Calculated properties

Formula  Case  Theory  Remark  ¹¹B Fermi contact term A_iso [MHz]  Dipolar hyperfine coupling T of ¹¹B (A∥ = a_iso + 2T) [MHz]
h-BN  Al–C complex (AlB–CB), at the measured lattice, charge 0, spin 1/2, about C1 symmetry, nucleus: B with 3 N at 1.45 Å, 2.48 Å from the atom with the most spin  HSE  in a test radical the isotropic part was over 25% off the all-electron value  1.79  1.55